{"compound": "TbMg(110) grown on CdF2(110)", "method": "r2SCAN+rVV10", "remark": "this method failed a lab check: work of separation", "work of separation [J/m²]": 3.48}
{"compound": "MgSiN2(010) grown on Ca3BN3(110)", "method": "r2SCAN+rVV10", "work of separation [J/m²]": 1.55, "shortest distance across [Å]": 1.81, "interface dipole [eV]": 2.16}
{"compound": "AlN(10-10) grown on Rb2HgO2(101)", "method": "r2SCAN+rVV10", "work of separation [J/m²]": 0.918, "shortest distance across [Å]": 1.77, "interface dipole [eV]": 2.62}
{"compound": "PbCl2(101) grown on RbYS2(10-14)", "method": "r2SCAN+rVV10", "work of separation [J/m²]": 0.560, "shortest distance across [Å]": 2.71, "interface dipole [eV]": 1.08}
{"compound": "HfGeO4(001)/Ni(001) interface", "method": "r2SCAN+rVV10", "remark": "this method failed a lab check: a work of adhesion's change between two substrates", "work of separation [J/m²]": 1.56, "work of adhesion (at most twice the metal's surface energy) [J/m²]": 1.56, "contact angle [degrees]": 118}
{"compound": "Ti3O(10-10) grown on MgPdF6(01-12)", "method": "r2SCAN+rVV10", "remark": "this method failed a lab check: work of separation", "work of separation [J/m²]": 8.49}
{"compound": "HoTl(110) grown on AlGaN2(100) [wurtzite (11-20)], coincidence cell 2", "method": "r2SCAN+rVV10", "remark": "this method failed a lab check: work of separation", "work of separation [J/m²]": 1.84}
{"compound": "Im-3m Mo(111) on Fm-3m CoSi2(111)", "method": "r2SCAN+rVV10", "work of separation [J/m²]": 3.97, "shortest distance across [Å]": 2.33, "contact potential [eV]": -1.22}
{"compound": "Mo(110) grown on TiGa3(001)", "method": "r2SCAN+rVV10", "work of separation [J/m²]": 4.67, "shortest distance across [Å]": 2.59, "contact potential [eV]": 0.382}
{"compound": "Cr2O3(01-12) grown on rhombohedral Al2O3(01-12), coincidence cell 2", "method": "r2SCAN+rVV10", "work of separation [J/m²]": 4.13, "shortest distance across [Å]": 1.86, "interface dipole [eV]": -0.223}
{"compound": "Fm-3m ThO2(111) on P-3m1 Nd2O2Se(0001)", "method": "r2SCAN+rVV10", "work of separation [J/m²]": 2.41, "shortest distance across [Å]": 2.34, "interface dipole [eV]": 0.380}
{"compound": "LiF(001)/Ni(111) interface", "method": "r2SCAN+rVV10", "remark": "this method failed a lab check: a work of adhesion's change between two substrates", "work of separation [J/m²]": 0.400, "work of adhesion (at most twice the metal's surface energy) [J/m²]": 0.404, "contact angle [degrees]": 147}
{"compound": "In(101) grown on BP(111)B, coincidence cell 2", "method": "r2SCAN+rVV10", "remark": "this method failed a lab check: work of separation", "work of separation [J/m²]": 1.61}
{"compound": "CaO(100) grown on BAs(100)", "method": "r2SCAN+rVV10", "work of separation [J/m²]": 1.59, "shortest distance across [Å]": 1.48, "interface dipole [eV]": -3.34}
{"compound": "Fm-3m CdF2(110) on F-43m SiC(110)", "method": "r2SCAN+rVV10", "work of separation [J/m²]": 2.63, "shortest distance across [Å]": 1.67, "interface dipole [eV]": -1.99}
{"compound": "Fm-3m Al(111) on Fm-3m CaF2(111), fit 2", "method": "r2SCAN+rVV10", "remark": "this method failed a lab check: work of separation", "work of separation [J/m²]": 0.348}
{"compound": "SrTl(100) grown on NaF(100)", "method": "r2SCAN+rVV10", "remark": "this method failed a lab check: work of separation", "work of separation [J/m²]": 0.259}
{"compound": "Zn2SnO4(010) [spinel (110)] grown on As2Se3(010)", "method": "r2SCAN+rVV10", "work of separation [J/m²]": 0.672, "shortest distance across [Å]": 1.83, "interface dipole [eV]": -0.206}
{"compound": "Sn(100) on Mo2N(100) (anti-anatase structure)", "method": "r2SCAN+rVV10", "work of separation [J/m²]": 2.10, "contact angle [degrees]": 0, "spacing [Å]": 2.39}
{"compound": "Ta2Se3(10-1) grown on Li2Se(110)", "method": "r2SCAN+rVV10", "remark": "this method failed a lab check: work of separation", "work of separation [J/m²]": 0.326}
{"compound": "hexagonal MoTe2(0001) grown on BeS(111)B", "method": "r2SCAN+rVV10", "work of separation [J/m²]": 0.325, "shortest distance across [Å]": 3.05, "interface dipole [eV]": -1.09}
{"compound": "CuAu3(110) grown on AlAs(110)", "method": "r2SCAN+rVV10", "remark": "this method failed a lab check: work of separation", "work of separation [J/m²]": 1.89}
{"compound": "KH(100) grown on tetragonal PbTiO3(100)", "method": "r2SCAN+rVV10", "work of separation [J/m²]": 1.77, "shortest distance across [Å]": 1.95, "interface dipole [eV]": -2.06}
{"compound": "Fm-3m Al(110) on Cmcm Sr3Sn2O7(100), fit 2", "method": "r2SCAN+rVV10", "remark": "this method failed a lab check: work of separation", "work of separation [J/m²]": 1.06}